the vapor-phase ligand metathesis of WCl6 with SiH2I2 giving WCl5I and SiH2ClI was studied in r2SCAN-D4//ωB97X-D3(BJ) (remark: not checked against measurements), where its molar reaction enthalpy ΔrH at T = 298 K equals -1.7 kJ mol⁻¹.
the gas-phase abstraction pathway from TiF4 + SiH3 to TiF3 + SiH3F was studied in PBE0-D3(BJ)//ωB97X-D3(BJ) (remark: the same calculation in ωB97M-V missed its lab check on transition metals' reaction enthalpies), where its molar reaction enthalpy ΔrH at T = 298 K equals -66.2 kJ mol⁻¹.
the gas-phase reaction AlH(CH3)Br → AlH(CH3) + Br was studied in ωB97M-V//PBE0-D3(BJ) (remark: not checked against measurements), where its enthalpy change for the reaction at 298 K equals 438.5 kJ mol⁻¹.
the gas-phase reaction MoO2F2 + SiH4 → MoO2HF + SiH3F was studied in r2SCAN-D4//PBE0-D3(BJ) (remark: not checked against measurements), where its ΔH(298 K) of reaction equals 22.1 kJ mol⁻¹.
Within r2SCAN+rVV10//PBE0-D3(BJ), the gas-phase reaction CH3N(CH3)CHO → HN(CH3)2 + CO (remark: not checked against measurements) is found to have an enthalpy change for the reaction at 298 K of 108.7 kJ mol⁻¹.
Within CCSD(T)//PBE0-D3(BJ), the gas-phase reaction BH3 + HF → BH2F + H2 is found to have a ΔH(298 K) of reaction of -134.2 kJ mol⁻¹.
the gas-phase reaction Hf(CH3)2Cp2 → Hf(CH3)Cp2 + CH3 was studied in RPBE//PBE0-D3(BJ) (remark: not checked against measurements), where its enthalpy change for the reaction at 298 K equals 236.2 kJ mol⁻¹.
Within PBE0-D3(BJ)//ωB97X-D3(BJ), the gas-phase reaction MoOCl4 + Si(OH)2(OSiH3)2 → Mo(OSi(OH)(OSiH3)2)(OH)Cl4 (second reactant: a molecular model of a geminal silanol; surface modeled: silica) (remark: not checked against measurements) is found to have a molar reaction enthalpy ΔrH at T = 298 K of 26.2 kJ mol⁻¹.
the vapor-phase ligand metathesis of InF3 with Si2H6 giving InHF2 and SiH3SiH2F was studied in PBE0-D3(BJ)//ωB97X-D3(BJ) (remark: not checked against measurements), where its molar reaction enthalpy ΔrH at T = 298 K equals -99.1 kJ mol⁻¹.
the gas-phase reaction SiBr3CH3 → SiBr2CH3 + Br was studied in r2SCAN+rVV10//PBE0-D3(BJ) (remark: not checked against measurements), where its enthalpy change for the reaction at 298 K equals 375.8 kJ mol⁻¹.
Within ωB97M-V//PBE0-D3(BJ), the gas-phase reaction Zr(OMe)4 + H2O → Zr(OH)(OMe)3 + MeOH (remark: not checked against measurements) is found to have a ΔH(298 K) of reaction of 8.0 kJ mol⁻¹, a ΔG (298 K, 1 bar) of -5 kJ mol⁻¹, a ΔG (500 K, 1 bar) of -15 kJ mol⁻¹ and a ΔG (700 K, 1 bar) of -25 kJ mol⁻¹.
the gas-phase ligand exchange SiH3N(CH3)2 + SiH3N(CH3)2 → SiH2(N(CH3)2)2 + SiH4 was studied in CCSD(T)//ωB97X-D3(BJ) (remark: not checked against measurements), where its molar reaction enthalpy ΔrH at T = 298 K equals -26.4 kJ mol⁻¹.